* W2TeSeS2 [Pmn21]: vdW-DF3-opt2 net moment 0.00 μB/atom
* AlIr<sub>4</sub>Mn<sub>2</sub>Sb [P4/mmm, No. 123]: DFT-r2SCAN net moment 0.00 μB/atom